Calculated properties

Hf3ZrO8 (P1) by PBEsol -> volume 11.1 Å³ per atom